First-principles data

Calculations on monoclinic BaCaH2O2At2 [Cm] with HSE03 yield a polycrystalline P-wave velocity of 2.438 km/s, a vt (polycrystal) of 1.118 km/s and a Debye temperature ΘD from the average sound velocity of 126.7 K.
With r2SCAN meta-GGA, we obtain for cubic LiScPtSn [F-43m] (+3% biaxial strain in the (001) plane, other dimensions held) a calculated band-gap energy of 0.79 eV.
Calculations on Ti2W3 [R-3m] (+3% biaxial strain in the (0001) plane) with r2SCAN+rVV10 yield a DOS near EF (about ±0.2 eV) of 1.092 states/eV per atom.
Calculations on cubic Y2Ni6B [Fm-3m] with HSE06 hybrid DFT yield an E_form of -0.39 eV atom⁻¹.
Calculations on monoclinic Li2CdGeS2Se2 [C2] with DD-PBE0 yield a calculated direct gap Eg,dir of 3.133 eV.
Calculations on monoclinic FeNi2Te4 [C2/m] with CHGNet 0.3.0 (machine-learned potential) yield a frequency of the lowest Γ-point optical mode (negative values denote imaginary frequencies) of 48.70 cm-1.
Calculations on tetragonal LuMo5 [P4/mmm] with DFT (PBEsol) yield a DOS near EF (about ±0.2 eV) of 0.744 states/eV per atom, a GH of 93.09 GPa, a Young's modulus (Voigt–Reuss–Hill average) of 240.7 GPa, an elastic constant C11 of 367.5 GPa, an elastic constant C12 of 132.4 GPa and an elastic constant C13 of 117.4 GPa.
With DFT (PBEsol), we obtain for tetragonal TaAuPtPd [I-4m2] a V/N of 15.6 A^3/atom.